the aqueous cleavage of the Si-O bond of SiF3-OSi(OH)3 (a cluster model of SiO2) by acid hydrolysis with H3O⁺, 3 further explicit waters, etchant at 1 mol/L, associative path by LC-ωPBE-D3(BJ)/SMD//B3LYP-D4 (remark: this method missed its lab check; probably too high, as the hydronium must stay beside the bond) → Gibbs free energy of the reactant complex relative to the separated reactants at 25 °C 36.6 kJ mol⁻¹, activation free energy from the separated reactants to the first transition state (Si–O bond formation) at 25 °C 58.5 kJ mol⁻¹, G_rel of the 1st intermediate (adduct, T = 25 °C, referenced to separated reactants) 44.3 kJ mol⁻¹, Gibbs free energy of TS2 (2 H transfers) relative to the separated reactants at 25 °C 52.8 kJ mol⁻¹, free energy of intermediate 2 (an adduct) with respect to the isolated reactants at 25 °C 55.6 kJ mol⁻¹, Gibbs free energy of TS3 (H transfer) relative to the separated reactants at 25 °C 66.7 kJ mol⁻¹
the aqueous cleavage of the Si-N bond of Si(NH2)2(OH)-NHSiH3 (a cluster model of silicon nitride) by HCl, 3 further explicit waters, etchant at 1 mol/L, its parts already together, associative path by PBE0-D3(BJ)/SMD//B3LYP-D4 (remark: this method missed its lab check) → Gibbs free energy of the reactant complex relative to the separated reactants at 25 °C -37.3 kJ mol⁻¹, relative Gibbs free energy of TS1 (Si-O bond forming and 3 H transfers, 25 °C, separated reactants set to zero) 18.5 kJ mol⁻¹, G_rel of the 1st intermediate (adduct, T = 25 °C, referenced to separated reactants) -82.5 kJ mol⁻¹, Gibbs free energy of TS2 (3 H transfers) relative to the separated reactants at 25 °C -2.0 kJ mol⁻¹, free energy of intermediate 2 (an adduct) with respect to the isolated reactants at 25 °C -50.1 kJ mol⁻¹, relative Gibbs energy of the third transition state (Si-Cl bond formation, 25 °C, separated reactants = 0) 24.9 kJ mol⁻¹
water-induced Si–Cl scission in SiCl3-Cl under aqueous conditions, in neat water with 3 additional explicit waters, associative route by PBE0-D3(BJ)/SMD//B3LYP-D4 (remark: this method missed its lab check) → Gibbs free energy of the reactant complex relative to the separated reactants at 25 °C 26.5 kJ mol⁻¹, activation free energy from the separated reactants to the first transition state (Si–O bond formation) at 25 °C 52.0 kJ mol⁻¹, G_rel of the 1st intermediate (adduct, T = 25 °C, referenced to separated reactants) 17.7 kJ mol⁻¹, TS2 free energy referenced to the free reactants (H-transfer step, T = 25 °C) 19.0 kJ mol⁻¹, free energy of intermediate 2 (an adduct) with respect to the isolated reactants at 25 °C 0.5 kJ mol⁻¹, free energy at 25 °C of the third activated complex (cleavage of the Si-Cl bond) with the separated reactants taken as zero 3.9 kJ mol⁻¹
aqueous etch step in which water breaks the Si-H bond of SiGe (modeled as the cluster SiH(GeH3)2-H), neat H₂O, direct path not via an adduct, 3 added explicit H₂O by PBE0-D3(BJ)/SMD//B3LYP-D4 (remark: this method missed its lab check) → Gibbs free energy of the reactant complex relative to the separated reactants at 25 °C 17.7 kJ mol⁻¹, Gibbs energy of activation Δ‡G from separated reactants (silicon–oxygen bond formation, silicon–hydrogen bond cleavage and 4 hydrogen transfers, T = 25 °C) 123.1 kJ mol⁻¹, Gibbs free energy of the product complex relative to the separated reactants at 25 °C -24.5 kJ mol⁻¹
the aqueous cleavage of the Si-N bond of Si(NH2)F2-NHSiH3 (a cluster model of silicon nitride) by water (helped by H3PO4), 3 further explicit waters, etchant at 1 mol/L, associative path by ωB97M-V/C-PCM//B3LYP-D4 (remark: this method missed its lab check) → Gibbs free energy of the reactant complex relative to the separated reactants at 25 °C 45.1 kJ mol⁻¹, activation free energy from the separated reactants to the first transition state (Si–O bond formation) at 25 °C 50.9 kJ mol⁻¹, G_rel of the 1st intermediate (adduct, T = 25 °C, referenced to separated reactants) -14.8 kJ mol⁻¹, free energy of the second transition state (formation of the Si–O bond) relative to the isolated reactants at 25 °C 8.8 kJ mol⁻¹, free energy of intermediate 2 (an adduct) with respect to the isolated reactants at 25 °C -11.9 kJ mol⁻¹, free energy of the third transition state (2 hydrogen transfers) relative to the isolated reactants at 25 °C 16.0 kJ mol⁻¹
the aqueous cleavage of the Si-H bond of SiH(SiH3)2-H (a cluster model of silicon) by water (helped by HF), 3 further explicit waters, etchant at 1 mol/L, associative path by PBE0-D3(BJ)/SMD//B3LYP-D4 (remark: this method missed its lab check) → Gibbs free energy of the reactant complex relative to the separated reactants at 25 °C 31.6 kJ mol⁻¹, free energy of TS1 (Si–O formation with H transfer) relative to the isolated reactants at 25 °C 128.6 kJ mol⁻¹, G_rel of the intermediate (adduct, 25 °C, separated reactants as reference) 120.5 kJ mol⁻¹, Gibbs free energy of the product complex relative to the separated reactants at 25 °C -10.9 kJ mol⁻¹
aqueous cleavage of the Ge-Ge bond of GeH2(GeH3)-GeH3 (a cluster model of germanium) by HF with HCl, with 3 extra waters treated explicitly, 1 mol L⁻¹ preassembled etchant, direct pathway involving no adduct by ωB97M-V/C-PCM//B3LYP-D4 (remark: this method missed its lab check) → Gibbs free energy of the reactant complex relative to the separated reactants at 25 °C 60.3 kJ mol⁻¹, Gibbs free energy of the transition state (Ge–F formation, Ge–Ge cleavage and 2 H transfers) relative to the separated reactants at 25 °C 173.8 kJ mol⁻¹, Gibbs free energy of the product complex relative to the separated reactants at 25 °C 39.9 kJ mol⁻¹
the aqueous cleavage of the Si-Si bond of Si(SiH3)2(OH)-SiH3 (a cluster model of silicon) by F⁻, 2 further explicit waters, etchant at 1 mol/L, associative path by ωB97M-V/SMD//B3LYP-D4 (remark: this method missed its lab check) → Gibbs free energy of the reactant complex relative to the separated reactants at 25 °C 0.2 kJ mol⁻¹, activation free energy from the separated reactants to the first transition state (Si–F bond formation) at 25 °C 31.8 kJ mol⁻¹, G_rel of the 1st intermediate (adduct, T = 25 °C, referenced to separated reactants) 16.5 kJ mol⁻¹, Gibbs free energy of TS2 (Si–Si bond cleavage) relative to the separated reactants at 25 °C 44.9 kJ mol⁻¹, ΔG of the second intermediate vs. separated reactants (bond broken, new group bound to the center, 25 °C) 38.7 kJ mol⁻¹, Gibbs free energy of the product complex relative to the separated reactants at 25 °C -69.1 kJ mol⁻¹
cleavage of the Ga–P bond by aqueous OH⁻ in the Ga(OH)2(H2O)-PH2 cluster model of GaP, 2 more waters included explicitly, 1 mol dm⁻³ etchant, proceeds by hydrolysis by PBE0-D3(BJ)/SMD//B3LYP-D4 (remark: this method missed its lab check; includes the metal's uptake of water; the metal may hold too few waters) → Gibbs free energy of the reactant complex relative to the separated reactants at 25 °C -65.0 kJ mol⁻¹, Gibbs free energy of the first transition state (Ga-O bond formation and Ga-P bond cleavage) relative to the separated reactants at 25 °C 31.1 kJ mol⁻¹, Gibbs energy of the intermediate relative to the separated reactants (with the bond broken and no new group other than water on the metal, 25 °C) 7.1 kJ/mol, TS2 free energy referenced to the free reactants (H-transfer step, T = 25 °C) 5.5 kJ mol⁻¹, Gibbs free energy of the product complex relative to the separated reactants at 25 °C -57.2 kJ mol⁻¹
the aqueous cleavage of the Ge-Si bond of GeH(GeH3)2-SiH3 (a cluster model of SiGe) by F⁻, 3 further explicit waters, etchant at 1 mol/L, direct path with no adduct by LC-ωPBE-D3(BJ)/SMD//B3LYP-D4 (remark: this method missed its lab check) → Gibbs free energy of the reactant complex relative to the separated reactants at 25 °C 31.8 kJ mol⁻¹, Gibbs energy of the first intermediate relative to the separated reactants (with the bond broken and a new group on the center, 25 °C) 185.9 kJ/mol, ΔG of the second intermediate vs. separated reactants (bond broken, new group bound to the center, 25 °C) 187.9 kJ mol⁻¹, Gibbs free energy of TS3 (H transfer) relative to the separated reactants at 25 °C 190.7 kJ mol⁻¹, Gibbs free energy of the product complex relative to the separated reactants at 25 °C 72.6 kJ mol⁻¹
cleavage of the Si–Ge bond by aqueous OH⁻ in the SiH(GeH3)(OH)-GeH3 cluster model of SiGe, 3 additional explicit H₂O, etchant at 1 mol L⁻¹, associative reaction path by PBE0-D3(BJ)/SMD//B3LYP-D4 (remark: this method missed its lab check) → Gibbs free energy of the reactant complex relative to the separated reactants at 25 °C -16.4 kJ mol⁻¹, free energy of TS1 (Si–O formation with H transfer) relative to the isolated reactants at 25 °C 42.6 kJ mol⁻¹, G_rel of the 1st intermediate (adduct, T = 25 °C, referenced to separated reactants) 6.6 kJ mol⁻¹, G_rel(TS2) at 25 °C (Si–Ge bond rupture, isolated reactants = 0) 18.5 kJ mol⁻¹, ΔG of the second intermediate vs. separated reactants (bond broken, new group bound to the center, 25 °C) -21.3 kJ mol⁻¹, Gibbs free energy of TS3 (H transfer) relative to the separated reactants at 25 °C -10.9 kJ mol⁻¹
cleavage of the V–O bond by aqueous HF2⁻ in the VO(OH)2-OVO(OH)2 cluster model of V2O5, 3 additional explicit water molecules, 1 M etchant, pathway in which the metal first binds the incoming group by PBE0-D3(BJ)/SMD//B3LYP-D4 (remark: this method missed its lab check; includes the metal's uptake of water; the metal may hold too few waters; forms with a further bridge, which can be much lower, were left out) → Gibbs free energy of the reactant complex relative to the separated reactants at 25 °C 2.1 kJ mol⁻¹, free energy of TS1 (V–F formation with H transfer) relative to the isolated reactants at 25 °C 33.7 kJ mol⁻¹, Gibbs free energy at 25 °C of intermediate Int1 (after the metal binds a new ligand other than water, before bond cleavage) referenced to the infinitely separated reactants -19.9 kJ mol⁻¹, Gibbs free energy ΔG at 25 °C of the second transition state, in which the V–F bond forms and hydrogen is transferred, referenced to infinitely separated reactants 10.0 kJ mol⁻¹, relative Gibbs energy ΔG of INT2 (bond uncleaved, incoming non-water group bound to the metal, 25 °C, separated reactants as zero) 6.0 kJ mol⁻¹, free energy at 25 °C of the third activated complex (cleavage of the V-O bond) with the separated reactants taken as zero 14.5 kJ mol⁻¹
the aqueous oxidation of the Ge-Si bond of Ge(SiH3)(OH)2-SiH3 (a cluster model of SiGe) by HO2⁻, no further explicit waters, etchant at 1 mol/L, multistep oxidation by ωB97M-V/SMD//B3LYP-D4 (remark: this method missed its lab check; with so few waters the separated reactants lie too high, so the etchant seems too reactive) → Gibbs free energy of the reactant complex relative to the separated reactants at 25 °C -0.6 kJ mol⁻¹, activation free energy from the separated reactants to the first transition state (Si–O bond formation) at 25 °C 3.0 kJ mol⁻¹, relative Gibbs free energy of Int1 (bond unbroken, 25 °C, separated reactants = 0) -40.0 kJ mol⁻¹, ΔG(separated reactants → intermediate 2) at 25 °C (bond cleavage with no replacement) -47.4 kJ mol⁻¹, Gibbs energy of the third transition state relative to the separated reactants (Ge-O forms and O-O breaks, 25 °C) -10.5 kJ/mol, Gibbs free energy of the product complex relative to the separated reactants at 25 °C -484.3 kJ mol⁻¹
aqueous cleavage of the Ge-Ge bond of Ge(GeH3)(OH)2-GeH3 (a cluster model of germanium) by water (helped by F⁻), 3 additional explicit water molecules, 1 M etchant, direct pathway without adduct formation by LC-ωPBE-D3(BJ)/SMD//B3LYP-D4 (remark: this method missed its lab check) → Gibbs free energy of the reactant complex relative to the separated reactants at 25 °C 15.1 kJ mol⁻¹, G(TS1) − G(separated reactants) for Ge–O formation, Ge–Ge cleavage and H transfer at 25 °C 131.2 kJ mol⁻¹, Gibbs energy of the first intermediate relative to the separated reactants (with the bond broken and a new group on the center, 25 °C) 123.5 kJ/mol, ΔG of the second intermediate vs. separated reactants (bond broken, new group bound to the center, 25 °C) 131.7 kJ mol⁻¹, Gibbs free energy of TS3 (H transfer) relative to the separated reactants at 25 °C 126.6 kJ mol⁻¹, Gibbs free energy of the product complex relative to the separated reactants at 25 °C 3.1 kJ mol⁻¹
aqueous oxidation of the Si-Si bond of SiH2(OH)-SiH2PH2 (a cluster model of phosphorus-doped silicon) by peracetic acid, reactants plus 3 explicit H2O, etchant conc. 1 M, multistep oxidative route by r²SCAN-D4/SMD//B3LYP-D4 (remark: this method missed its lab check) → Gibbs free energy of the reactant complex relative to the separated reactants at 25 °C 14.3 kJ mol⁻¹, G_rel of the intermediate (adduct, 25 °C, separated reactants as reference) 54.6 kJ mol⁻¹, G_rel of TS2 (Si–O formation, Si–Si and O–O scission, 25 °C, zero at isolated reactants) 44.6 kJ mol⁻¹, Gibbs free energy of the product complex relative to the separated reactants at 25 °C -510.0 kJ mol⁻¹
aqueous cleavage of the Si-O bond of Si(OSiH3)2(SiH3)-OSiH3 (a cluster model of silicon's native oxide) by HF2⁻, 3 additional explicit H₂O, etchant at 1 mol L⁻¹, associative reaction path by ωB97M-V/SMD//B3LYP-D4 (remark: this method missed its lab check) → Gibbs free energy of the reactant complex relative to the separated reactants at 25 °C 36.9 kJ mol⁻¹, activation free energy from the separated reactants to the first transition state (Si–F bond formation) at 25 °C 43.2 kJ mol⁻¹, G_rel of the intermediate (adduct, 25 °C, separated reactants as reference) 36.0 kJ mol⁻¹, G_rel of transition state 2 (H transfer and Si–O bond rupture, 25 °C, zero at the isolated reactants) 51.3 kJ mol⁻¹, Gibbs free energy of the product complex relative to the separated reactants at 25 °C 5.7 kJ mol⁻¹
aqueous cleavage of the Si-Si bond of SiH(OSiH3)2-SiH3 (a cluster model of silicon's native oxide) by HF, 3 additional explicit H₂O, etchant at 1 mol L⁻¹, associative reaction path by ωB97M-V/C-PCM//B3LYP-D4 (remark: this method missed its lab check) → Gibbs free energy of the reactant complex relative to the separated reactants at 25 °C 41.0 kJ mol⁻¹, relative Gibbs free energy of TS1 (Si-F bond forming and 2 H transfers, 25 °C, separated reactants set to zero) 60.1 kJ mol⁻¹, G_rel of the 1st intermediate (adduct, T = 25 °C, referenced to separated reactants) 57.9 kJ mol⁻¹, Gibbs free energy of TS2 (Si–Si bond cleavage) relative to the separated reactants at 25 °C 104.9 kJ mol⁻¹, ΔG of the second intermediate vs. separated reactants (bond broken, new group bound to the center, 25 °C) 77.4 kJ mol⁻¹, Gibbs free energy of the product complex relative to the separated reactants at 25 °C -102.2 kJ mol⁻¹
Zr-O bond breaking by HCl(aq) in ZrO2 modeled as a ZrF3-OZr(OH)3 cluster, 3 additional explicit water molecules, 1 M preassociated etchant, incoming ligand binds to the metal first by r²SCAN-D4/SMD//B3LYP-D4 (remark: this method missed its lab check; includes the metal's uptake of water; the metal may hold too few waters; forms with a further bridge, which can be much lower, were left out) → Gibbs free energy of the reactant complex relative to the separated reactants at 25 °C -91.7 kJ mol⁻¹, activation free energy from the separated reactants to the first transition state (Zr–Cl bond formation) at 25 °C -71.4 kJ mol⁻¹, ΔG(INT) relative to isolated reactants (bond unbroken, new metal-bound group other than H₂O, T = 25 °C) -120.3 kJ mol⁻¹, G_rel(TS2) at 25 °C (Zr–O bond rupture, isolated reactants = 0) -66.7 kJ mol⁻¹, Gibbs free energy of the product complex relative to the separated reactants at 25 °C -82.8 kJ mol⁻¹
splitting of the germanium model compound Ge(GeH3)2(OH)-GeH3 at the Ge-Ge bond by the OH⁻ anion in water, 3 additional explicit H₂O, etchant at 1 mol L⁻¹, associative reaction path by ωB97M-V/SMD//B3LYP-D4 (remark: this method missed its lab check) → Gibbs free energy of the reactant complex relative to the separated reactants at 25 °C 13.4 kJ mol⁻¹, free energy of TS1 (Ge–O formation with H transfer) relative to the isolated reactants at 25 °C 33.2 kJ mol⁻¹, G_rel of the 1st intermediate (adduct, T = 25 °C, referenced to separated reactants) 30.6 kJ mol⁻¹, Gibbs free energy of TS2 (Ge–Ge bond cleavage) relative to the separated reactants at 25 °C 58.8 kJ mol⁻¹, ΔG of the second intermediate vs. separated reactants (bond broken, new group bound to the center, 25 °C) 50.4 kJ mol⁻¹, Gibbs free energy of TS3 (H transfer) relative to the separated reactants at 25 °C 84.7 kJ mol⁻¹
the aqueous cleavage of the Si-O bond of Si(CH3)3-OSiH3 (a cluster model of a low-k organosilicate) by HO2⁻ (keeping its O-O bond), 3 further explicit waters, etchant at 1 mol/L, associative path by LC-ωPBE-D3(BJ)/SMD//B3LYP-D4 (remark: this method missed its lab check) → Gibbs free energy of the reactant complex relative to the separated reactants at 25 °C 20.8 kJ mol⁻¹, activation free energy from the separated reactants to the first transition state (Si–O bond formation) at 25 °C 62.4 kJ mol⁻¹, G_rel of the intermediate (adduct, 25 °C, separated reactants as reference) 57.8 kJ mol⁻¹, G_rel(TS2) at 25 °C (Si–O bond rupture, isolated reactants = 0) 68.1 kJ mol⁻¹, Gibbs free energy of the product complex relative to the separated reactants at 25 °C 19.8 kJ mol⁻¹
cleavage of the Ge–O bond by aqueous OH⁻ in the GeCl2(OH)-OGeH3 cluster model of GeO2, 3 additional explicit H₂O, etchant at 1 mol L⁻¹, associative reaction path by ωB97M-V/C-PCM//B3LYP-D4 (remark: this method missed its lab check) → Gibbs free energy of the reactant complex relative to the separated reactants at 25 °C -30.1 kJ mol⁻¹, relative Gibbs free energy of TS1 (Ge-O bond forming and 2 H transfers, 25 °C, separated reactants set to zero) -1.7 kJ mol⁻¹, G_rel of the 1st intermediate (adduct, T = 25 °C, referenced to separated reactants) -78.7 kJ mol⁻¹, free energy of the second transition state (formation of the Ge–O bond) relative to the isolated reactants at 25 °C -47.8 kJ mol⁻¹, free energy of intermediate 2 (an adduct) with respect to the isolated reactants at 25 °C -57.8 kJ mol⁻¹, free energy of the third transition state (3 hydrogen transfers) relative to the isolated reactants at 25 °C -25.6 kJ mol⁻¹
peracetic acid oxidation of the Ge–Ge bond of the Ge model cluster Ge(GeH3)(OH)2–GeH3 in water, reactants plus 3 explicit H2O, etchant conc. 1 M, multistep oxidative route by PBE0-D3(BJ)/SMD//B3LYP-D4 (remark: this method missed its lab check) → Gibbs free energy of the reactant complex relative to the separated reactants at 25 °C 11.5 kJ mol⁻¹, relative Gibbs free energy of TS1 (Ge-O bond forming and 2 H transfers, 25 °C, separated reactants set to zero) 68.8 kJ mol⁻¹, G_rel of the intermediate (adduct, 25 °C, separated reactants as reference) 63.7 kJ mol⁻¹, G_rel of TS2 (Ge–O formation, Ge–Ge and O–O scission, 25 °C, zero at isolated reactants) 96.0 kJ mol⁻¹, Gibbs free energy of the product complex relative to the separated reactants at 25 °C -356.1 kJ mol⁻¹
cleavage of the Si–O bond in Si(CH3)(OH)2-OSiH3, a molecular model of low-k organosilicate glass, by the H2PO4⁻ ion in water, 3 additional explicit H₂O, etchant at 1 mol L⁻¹, associative reaction path by LC-ωPBE-D3(BJ)/SMD//B3LYP-D4 (remark: this method missed its lab check) → Gibbs free energy of the reactant complex relative to the separated reactants at 25 °C 3.1 kJ mol⁻¹, activation free energy from the separated reactants to the first transition state (Si–O bond formation) at 25 °C 57.2 kJ mol⁻¹, G_rel of the intermediate (adduct, 25 °C, separated reactants as reference) 50.7 kJ mol⁻¹, G_rel of transition state 2 (H transfer and Si–O bond rupture, 25 °C, zero at the isolated reactants) 68.5 kJ mol⁻¹, Gibbs free energy of the product complex relative to the separated reactants at 25 °C 7.8 kJ mol⁻¹
the aqueous cleavage of the Si-Si bond of Si(SiH3)(PH2)(OH)-SiH3 (a cluster model of silicon with phosphorus) by HF, 3 further explicit waters, etchant at 1 mol/L, associative path by ωB97M-V/C-PCM//B3LYP-D4 (remark: this method missed its lab check) → Gibbs free energy of the reactant complex relative to the separated reactants at 25 °C 24.9 kJ mol⁻¹, relative Gibbs free energy of TS1 (Si-F bond forming and 2 H transfers, 25 °C, separated reactants set to zero) 71.5 kJ mol⁻¹, G_rel of the intermediate (adduct, 25 °C, separated reactants as reference) 59.5 kJ mol⁻¹, Gibbs free energy change from the separate reactants to transition state 2 (Si–Si bond rupture with 2 H transfers) at 25 °C 102.9 kJ mol⁻¹, Gibbs free energy of the product complex relative to the separated reactants at 25 °C -92.7 kJ mol⁻¹
oxidative reaction of the ClO⁻ ion with the Ge–Ge linkage of Ge(GeH3)(OH)2–GeH3 (a molecular model of germanium) in aqueous medium, reactants plus 3 explicit H2O, etchant conc. 1 M, multistep oxidative route by ωB97M-V/SMD//B3LYP-D4 (remark: this method missed its lab check) → Gibbs free energy of the reactant complex relative to the separated reactants at 25 °C 22.4 kJ mol⁻¹, activation free energy from the separated reactants to the first transition state (Ge–O bond formation) at 25 °C 39.4 kJ mol⁻¹, G_rel of the intermediate (adduct, 25 °C, separated reactants as reference) 35.9 kJ mol⁻¹, Gibbs energy of the second transition state relative to the separated reactants (Ge-O forms, Ge-Ge breaks and O-Cl breaks, 25 °C) 85.4 kJ/mol, Gibbs free energy of the product complex relative to the separated reactants at 25 °C -344.8 kJ mol⁻¹
breaking of the In-O bond in a cluster model of In2O3, In(OH)F(H2O)-OIn(OH)2(H2O), on reaction with F⁻ in the aqueous phase, 3 additional explicit water molecules, 1 M etchant, pathway in which the metal first binds the incoming group by ωB97M-V/C-PCM//B3LYP-D4 (remark: this method missed its lab check; includes the metal's uptake of water; the metal may hold too few waters; forms with a further bridge, which can be much lower, were left out) → Gibbs free energy of the reactant complex relative to the separated reactants at 25 °C -76.3 kJ mol⁻¹, activation free energy from the separated reactants to the first transition state (In–F bond formation) at 25 °C -55.7 kJ mol⁻¹, ΔG(INT) relative to isolated reactants (bond unbroken, new metal-bound group other than H₂O, T = 25 °C) -101.7 kJ mol⁻¹, Gibbs free energy of the product complex relative to the separated reactants at 25 °C -54.6 kJ mol⁻¹
aqueous-phase B–F bond cleavage in [B(OH)2F-F]⁻ by H2O with assistance from HF, 3 extra explicit H2O, [etchant] = 1 M, dissociative mechanism by PBE0-D3(BJ)/SMD//B3LYP-D4 (remark: this method missed its lab check) → Gibbs free energy of the reactant complex relative to the separated reactants at 25 °C 11.4 kJ mol⁻¹, Gibbs energy of the first transition state relative to the separated reactants (B-F breaks and H transfer, 25 °C) 59.0 kJ/mol, ΔG(separated reactants → intermediate) for bond cleavage without replacement at 25 °C 29.9 kJ mol⁻¹, Gibbs free energy ΔG at 25 °C of the second transition state, in which the B–O bond forms and hydrogen is transferred, referenced to infinitely separated reactants 47.2 kJ mol⁻¹, Gibbs free energy of the product complex relative to the separated reactants at 25 °C 31.1 kJ mol⁻¹
aqueous cleavage of the Si-C bond of Si(OH)3-CH=CH2 (a cluster model of a low-k film, as made or after a plasma) by HF2⁻, 3 additional explicit H₂O, etchant at 1 mol L⁻¹, associative reaction path by ωB97M-V/C-PCM//B3LYP-D4 (remark: this method missed its lab check) → Gibbs free energy of the reactant complex relative to the separated reactants at 25 °C 6.2 kJ mol⁻¹, activation free energy from the separated reactants to the first transition state (Si–F bond formation) at 25 °C 63.6 kJ mol⁻¹, G_rel of the intermediate (adduct, 25 °C, separated reactants as reference) 34.1 kJ mol⁻¹, free energy of the second transition state (Si–C bond breaking and hydrogen transfer) relative to the isolated reactants at 25 °C 127.4 kJ mol⁻¹, Gibbs free energy of the product complex relative to the separated reactants at 25 °C -91.9 kJ mol⁻¹
aqueous cleavage of the Si-O bond of Si(CH(CH3)2)(OH)2-OSiH3 (a cluster model of a low-k film or a silane's monolayer) by OH⁻, 3 additional explicit H₂O, etchant at 1 mol L⁻¹, associative reaction path by r²SCAN-D4/SMD//B3LYP-D4 (remark: this method missed its lab check) → Gibbs free energy of the reactant complex relative to the separated reactants at 25 °C -16.3 kJ mol⁻¹, activation free energy from the separated reactants to the first transition state (Si–O bond formation) at 25 °C 44.2 kJ mol⁻¹, G_rel of the intermediate (adduct, 25 °C, separated reactants as reference) 33.1 kJ mol⁻¹, G_rel(TS2) at 25 °C (Si–O bond rupture, isolated reactants = 0) 40.4 kJ mol⁻¹, Gibbs free energy of the product complex relative to the separated reactants at 25 °C -14.9 kJ mol⁻¹
Si(CH3)(OH)2-OSi(OH)3 + H2O reaction (aqueous, H3PO4-assisted, Si-O cleavage, low-k OSG cluster model), 3 additional explicit water molecules, 1 M etchant, direct pathway without adduct formation by r²SCAN-D4/SMD//B3LYP-D4 (remark: this method missed its lab check) → Gibbs free energy of the reactant complex relative to the separated reactants at 25 °C 0.5 kJ mol⁻¹, ΔG‡ relative to separated reactants (Si-O forming, Si-O breaking, 2 H transfers, 25 °C) 73.4 kJ mol⁻¹, Gibbs free energy of the product complex relative to the separated reactants at 25 °C 9.6 kJ mol⁻¹
cleavage of the Si–H bond in the SiGe cluster model Si(GeH3)2F-H by aqueous F⁻, 3 additional explicit H₂O, etchant at 1 mol L⁻¹, associative reaction path by ωB97M-V/SMD//B3LYP-D4 (remark: this method missed its lab check) → Gibbs free energy of the reactant complex relative to the separated reactants at 25 °C 28.7 kJ mol⁻¹, G_rel of the intermediate (adduct, 25 °C, separated reactants as reference) 0.9 kJ mol⁻¹, relative Gibbs energy of TS2 (Si-H cleavage and H transfer, 25 °C, separated reactants = 0) 97.6 kJ mol⁻¹, Gibbs free energy of the product complex relative to the separated reactants at 25 °C -76.4 kJ mol⁻¹
aqueous cleavage of the Si-O bond of Si(OH)2-O in the ring Si(OH)2O(Si(OH)2O) (a cluster model of strained SiO2) by water, in neat water with 3 additional explicit waters, associative route by r²SCAN-D4/SMD//B3LYP-D4 (remark: this method missed its lab check) → Gibbs free energy of the reactant complex relative to the separated reactants at 25 °C -11.0 kJ mol⁻¹, activation free energy from the separated reactants to the first transition state (Si–O bond formation) at 25 °C 7.3 kJ mol⁻¹, G_rel of the 1st intermediate (adduct, T = 25 °C, referenced to separated reactants) -0.7 kJ mol⁻¹, free energy of intermediate 2 (an adduct) with respect to the isolated reactants at 25 °C 1.1 kJ mol⁻¹, Gibbs free energy of the product complex relative to the separated reactants at 25 °C -89.2 kJ mol⁻¹